Crystal	Space group	System	Functional	Remark	Enthalpy difference with respect to the P6222 structure [meV atom⁻¹]
GeO2	No. 225	at 6 GPa	WC	doubtful: it includes the strain energy of another functional's geometry	249.2
Mg2Ni	No. 140	at 20 GPa	LAK	doubtful: it includes the strain energy of another functional's geometry	5.36
SiO2	No. 152	at 5 GPa	non-SCC DFTB (tight binding)	-	-46.04
CO2	No. 154	at 9 GPa	r2SCAN+D3(BJ)-ATM	-	-230.3